{"compound": "monoclinic HfO2", "space_group": "P21/c", "system": "nitrogen-for-oxygen substitution, on the O site with 3 Hf neighbours at a mean 2.08 Å, net spin 1 μB at charge +2 and 0 μB at charge +1, in a metastable form at charge +1", "method": "HISS", "remark": "it has rearranged away from the named sites; one charge is never the lowest (negative U); such values missed their lab check", "photoluminescence linewidth at 0 K for recombination of a conduction-band electron with the defect in charge state +2 [eV]": 0.47}
{"compound": "a-InGaZnO4 (cooling rate 3 K/ps)", "system": "In atom (bonded to 5 O; 3.97 Å from the defect) at an O vacancy (charge 0; the missing O was bonded to 1 In, 1 Ga and 2 Zn; nearest metals Zn at 1.4 Å, Zn at 1.7 Å, In at 2.3 Å, Ga at 2.7 Å and Ga at 3.1 Å)", "method": "r2SCAN", "remark": "not checked against measurements; a learned potential made the glass; includes a lasting rearrangement of the glass; with the core hole its sign may differ", "In 1s XPS binding energy shift (initial-state approximation) referenced to the mean of all In sites in the defect-free film [eV]": -0.23, "In 1s BE shift (initial state only, same atom, defective minus pristine) [eV]": -0.17}
{"compound": "HfO2/SiO2 gate stack on Si0.75Ge0.25(001) biaxially strained to Si", "system": "Si atom (bonded to 1 H at 1.65 Å, 2 Si at 2.33 to 2.34 Å and 2 Ge at 2.37 to 2.56 Å; bonded to the added H; 7.5 Å into the Si0.75Ge0.25 from the Si0.75Ge0.25/SiO2 interface at the channel's upper face) at interstitial H (charge -1; 7.5 Å into the Si0.75Ge0.25 from the Si0.75Ge0.25/SiO2 interface at the channel's lower face) in a stack", "method": "r2SCAN ΔSCF on HSE06 geometries", "remark": "atoms' shifts narrowly missed their lab check; one small model of the interface; the alloy is an ordered stand-in; the frozen core made Si's shifts 12% too large in test molecules", "Si 2p core-level shift (CLS) referenced to the same atom in the defect-free cell [eV]": -0.45}
{"compound": "a regular Si-O bond near the interface of SiO2 on the polar faces of 4H-SiC", "system": "0.1 Å into the amorphous SiO2 from interface 1, the Si face, (0001), of 4H-SiC against SiO2, total charge 0, reaction: Si-O + H2 → Si-H + H-O", "method": "r2SCAN+rVV10", "remark": "one path at one site in one model; not checked against measurements", "transition-state energy relative to the isolated neutral site and gas-phase H2 [eV]": 2.40, "EFS − E(site⁰) − E(H2, gas) [eV]": 1.62}
{"compound": "gaseous Ta(SH)5", "system": "name: pentakis(sulfanyl)tantalum", "method": "B2GP-PLYP-D3(BJ)//ωB97X-D3(BJ)", "remark": "not checked against measurements", "vertical ionization energy [eV]": 9.33, "adiabatic IE [eV]": 8.37, "vertical electron affinity [eV]": 2.01, "adiabatic electron affinity (AEA) [eV]": 2.44, "vertical detachment energy (VDE) of the anion [eV]": 2.74}
{"compound": "amorphous multicomponent oxide with In, Ga and Zn cations in a mole ratio of 10:1:1", "system": "In atom (bonded to 5 O; to 4 O without the defect; 3.21 Å from the defect) at an O vacancy holding one H (charge +1; as H on metal; the missing O was bonded to 3 In; nearest metals In at 1.8 Å, In at 2.2 Å, In at 2.3 Å, In at 3.2 Å and In at 3.6 Å)", "method": "r2SCAN", "remark": "such values missed their lab check, which had only other elements; a learned potential made the glass", "¹¹⁵In NMR quadrupolar coupling parameter C_Q [MHz]": 235, "ηQ": 0.50}
{"compound": "gas-phase dissociation SnCl3(NHtBu) → SnCl3 + NHtBu", "method": "ωB97M-V//ωB97X-D3(BJ)", "remark": "not checked against measurements", "bond dissociation energy (BDE) at 0 K [eV]": 2.89}
{"compound": "isolated neutral Si–Ni atom pair", "system": "lowest electronic state found, spin-unrestricted", "method": "scalar-relativistic Hartree-Fock", "remark": "unlike r2SCAN's", "N↑ − N↓ at 1.6 Å separation": 4, "N↑ − N↓ at 1.8 Å separation": 4}
{"compound": "monoclinic P21/c ZrO2 with 6.25% cation-site Ba doping and 3.12% of O sites vacant for charge compensation", "system": "clamped to the polar phase's (111) plane at 0% biaxial strain, in its own lowest orientation, one quasi-random Zr30Ba2O62 cell", "method": "r2SCAN+rVV10", "remark": "not checked against measurements; the monoclinic phase is strongly distorted", "shortest lattice parameter of the pseudocubic cell [Å]": 4.956, "intermediate pseudocubic lattice constant [Å]": 5.133, "longest edge of the pseudocubic cell [Å]": 5.318}
{"compound": "Si2N2O", "space_group": "Cmc21", "system": "Zn on Si's site, in its lowest form at each charge", "method": "HSEsol", "remark": "the supercell may bias an open shell's anisotropy; not checked against measurements", "min eig(Pij), elastic dipole tensor, q = -1, EF − E_VBM = 0 (positive for expansion) [eV]": 5.0, "elastic dipole tensor, middle principal component, q = -1, EF at VBM, positive if the defect expands the lattice [eV]": 12.1, "maximum principal elastic dipole, charge -1, EF − E_VBM = 0 (positive for expansion) [eV]": 13.7}
{"compound": "wurtzite-type Al0.67Sc0.33N(0001) capacitor with Ti-terminated TiN(111) electrodes at zero bias", "system": "8 cation planes thick, ordered alloy with zigzag chains of the rarer cation, rock-salt TiN strained to fit the film, abrupt single-domain model", "method": "TASK on r2SCAN+rVV10 geometries", "remark": "the same calculation in HSE06 missed its lab check; the electrode is strained by up to 5.6%", "Schottky barrier for electrons ΦBn (P away from the contact) [eV]": 0.99, "electron barrier height for polarization directed toward the interface [eV]": 2.12, "p-type SBH (polarization away from the interface) [eV]": 3.06, "φBp at the interface where P points from the film into the electrode [eV]": 1.93}
{"compound": "W(110) (clean surface)", "system": "reaction [C4H7O]* + Mo(NtBu)2(NMe2)2 → NMe2* + [C4H7O]Mo(NtBu)2(NMe2)* (Mo(NtBu)2(NMe2)2 = bis(tert-butylimido)bis(dimethylamido)molybdenum) at a full inhibitor layer of butanal (bound by butanal → C4H7O* + ½ H2; 4.0 per nm²), less one molecule per cell,, 1.48 nm² cell", "method": "r2SCAN+rVV10", "remark": "an unconfirmed saddle; its electronic state is in doubt", "transition-state Bader charge of the reacting W atom [e]": 0.63, "transition-state Bader charge of the reacting O atom [e]": -1.15, "transition-state Bader charge of the reacting Mo atom [e]": 1.91, "transition-state Bader charge of the reacting N atom [e]": -1.17}